With DFT-HSE06, we obtain for WTlOI2Br2 (#12) (remark: doubtful: it includes the strain energy of another functional's geometry) an energy of mixing from WTlOBr4 and WTlOI4 in the C2/m structure of 0.455 meV/atom.